Computed values

substitutional B at the Pt site 1.0 Å below the Si-terminated PtSi(011) surface, axes chosen so that b < a < c; rev-vdW-DF2 (remark: a host atom moved far off its site); height of B relative to the top atomic plane of the clean surface: -0.99 Å; B displacement from the ideal lattice site: 0.78 Å; d_min(B–Si): 1.98 Å; d_min(B–Pt): 2.20 Å; partial charge on B from Bader analysis: -1.29 e; maximal displacement magnitude among host atoms: 1.26 Å
single B-for-Si substitution 2.8 Å deep in the Si/Ti-terminated C54-TiSi2(131) slab, crystal axes a, b, c in order of increasing length; rev-vdW-DF2; height of B relative to the top atomic plane of the clean surface: -2.88 Å; B displacement from the ideal lattice site: 0.07 Å; d_min(B–Si): 2.17 Å; d_min(B–Ti): 2.47 Å; partial charge on B from Bader analysis: -0.97 e; maximal displacement magnitude among host atoms: 0.50 Å
B substituting for one Si atom at a depth of 0.3 Å in Ni/Si-terminated NiSi(111), axes chosen so that b < a < c; rev-vdW-DF2; height of B relative to the top atomic plane of the clean surface: -0.64 Å; B displacement from the ideal lattice site: 0.57 Å; d_min(B–Ni): 1.96 Å; d_min(B–Si): 2.21 Å; partial charge on B from Bader analysis: -0.24 e; maximal displacement magnitude among host atoms: 0.60 Å
B in place of one Ru atom 2.1 Å below the Al/Ru-terminated RuAl(110) surface, B relaxes off the site; rev-vdW-DF2; height of B relative to the top atomic plane of the clean surface: -1.25 Å; B displacement from the ideal lattice site: 1.22 Å; d_min(B–Ru): 2.08 Å; d_min(B–Al): 2.24 Å; partial charge on B from Bader analysis: -0.30 e; maximal displacement magnitude among host atoms: 0.84 Å